Simulation summary

Compound & Symmetry & System & Theory & Remark & Result \\
\hline
TiAuIn2 & P4/mmm & - & r²SCAN & - & cell parameter a 4.321 Å; length of lattice vector c 4.098 Å \\
CoNi$_{2}$Se$_{4}$(001) slab & No. 12 & 15.9-Å-thick slab & r²SCAN & - & surface energy per unit area 1.00 J/m2 \\
Cs2CuAuCl2Br4 & I4/mmm & (100) surface, 7.5 Å film & HSE06 & - & calculated min. direct gap 2.017 eV \\
RhCo$_{5}$Ni$_{2}$ & No. 59 & - & r²SCAN & - & magnetization M 1.42 μB per atom \\
RbTlIn2Cl4 & P2/m & - & optB88-vdW & - & bulk modulus K 21 GPa \\
PtTiNb$_{2}$S$_{8}$ & No. 156 & Hf at the Nb position (site 2 of 2), 1 of 8 replaced & vdW-DF & - & electronic DOS in a window of about ±0.4 eV centered on the Fermi energy 0.370 states/eV per atom \\
LaPTe & - & (010) slab, ~8 Å thick, indexed on the ordered crystal's axes, outermost Te replaced by Se & SCAN+rVV10 & - & electron affinity (EA) 3.98 eV \\
Pb$_{4}$SnS$_{5}$(110) slab & No. 12 & 7.8-Å-thick slab & LDA & doubtful: it includes the strain energy of another functional's geometry & surface energy per unit area 0.51 J/m2 \\